Crystal; Space group; System; Method; Remark; Result
dissociation of SiH3N(C(CH3)(NCH3))(CH3)* into SiH2N(C(CH3)(NCH3))(CH3)* and H* on Ru(10-11); -; -; r2SCAN+rVV10//rev-vdW-DF2; "the same calculation in rev-vdW-DF2 missed its lab check; it probably has a faster way to split; no saddle, as the path falls straight to the products; a reactant or product has no intact minimum"; energy of the highest point on the proposed path relative to the gas-phase reactant -4.56 eV
a single Cl adatom on Cu(111); -; -; transition-state theory on PBEsol with r2SCAN+rVV10's prefactor; the same calculation in r2SCAN+rVV10 missed its lab check on barriers; hopping rate per path in the easiest direction at 25 °C 6.6e+10 s⁻¹
4H-carborundum; P63mc, #186; C vacancy neighboring Mg on the Si site, 4H polytype, charge -1, spin 1/2, on the hexagonal site of C and the quasi-cubic site of Si, about Cs symmetry, nucleus: Si with 4 C at 1.88 to 1.89 Å, 3.03 Å from the atom with the most spin, mean of 2 alike; PBEsol on HSE06 geometries; the isotropic part lacks core polarization; "isotropic hyperfine interaction with the ²⁹Si nucleus -22.3 MHz; silicon-29 dipolar hyperfine coupling constant (A∥ − A_iso)/2 -1.81 MHz"
fluorinated m-HfO2(-111) with 18.3 F/nm²; -; reaction Hf* + 4 F* + 4 Si(CH3)3(OCH3)(g) → Hf vacancy + Hf(OCH3)4(g) + 4 SiF(CH3)3(g) at a top Hf atom (originally bonded to already come out onto the surface, 6.3 Å from its site, and has 6 F), 1.31 nm² cell of a rebuilt version of the surface; rev-vdW-DF2//r2SCAN+rVV10; "r2SCAN+rVV10 missed its lab check on which materials etch; the surface has many rebuilt forms, and lower ones may exist; the surface is metastable, as it has a lower form"; overall reaction energy, normalised to the number of atoms removed 2.01 eV